First-principles data

Compound & Space group & Method & Computed band gap [eV] \\
\hline
TaNbO$_{5}$ & #11 & GGA-PBE & 2.06 \\